Simulation summary

Crystal; Space group; Case; Method; Remark; Result
MgO; Fm-3m; Fe migration by the interstitial mechanism, rock-salt, charge 0, unpaired electrons: 2; r²SCAN; -; energy barrier for three-dimensional migration 0.09 eV
BaPr2MnS5; I4/mcm; (001) surface, ending in half a plane of BaMn over 2 S, from the bulk band edges; r²SCAN; 4f levels left out; electron affinity χ 2.2 eV
zinc-blende cadmium telluride; F-43m, No. 216; P_Te-Ag_Cd pair; HSE06; -; "pairing energy (Fermi energy at mid-gap, > 0 is attractive) -0.46 eV; pairing energy (Fermi energy at the conduction band edge, > 0 is attractive) -0.54 eV"
bixbyite In2O3; Ia-3; C on O's site next to Mg on In's site; r²SCAN; "C_O–Mg_In(+5) may not be converged; C_O(+6) may not be converged"; pairing energy (C_O⁺⁶ + Mg_In⁻¹ -> (C_O–Mg_In)⁺⁵, > 0 is attractive) 3.52 eV
Al7Cu16Tm6; Fm-3m, No. 225; dilute Co solute; r²SCAN; "it replaces Cu; with a chemical potential of -0.22 eV for the replaced atom"; dissolution energy from the elemental solute 0.05 eV
Co6ScGe4(10-10) surface; P-6m2, No. 187; outermost layer a half-occupied layer of Sc, subsurface Co and, on the other side, outermost layer a half-occupied layer of Sc, subsurface 2 Co; r²SCAN; -; "average surface energy of the two slab faces 1.92 J/m^2; directionally averaged mean tensile surface stress f -0.5 N/m"
Zn2SeS; P3m1, No. 156; point defect S_i, growth conditions most conducive to defect formation; r2SCAN with HSE06 band edges; -; "defect formation energy ΔH_D,q (q = +1, E_F = E_V) 1.86 eV; defect formation energy ΔH_D,q (q = 0, E_F = E_V) 2.16 eV; defect formation energy ΔH_D,q (q = -2, E_F = E_V) 6.85 eV"
L12 NbRu3; Pm-3m; (110) surface, ending in half a plane of Ru over NbRu; r²SCAN; -; change in distance of the outermost Ru atoms from the slab midplane on relaxation -0.17 Å